Calculated properties

With rev-vdW-DF2, we obtain for the band of the Ga-O stretch of O bonded to Ga and Hf (the higher in wavenumber of 2 such; one mode per cell) at the reacting site after the step Hf-O-H* + GaMe3 → Hf-O-GaMe2* + CH4 (earlier: HfCl4 binds at O-H and loses Cl as HCl, then H2O replaces the grafted group's Cl with OH, releasing HCl (three times)) on (101) surface of α-cristobalite SiO2 with 4.9 Q³ silanols/nm² (cell area 1.6 nm²) (remark: such values missed their lab check in r2SCAN+rVV10; the product may have lower forms) a harmonic vibrational frequency of 548 cm⁻¹.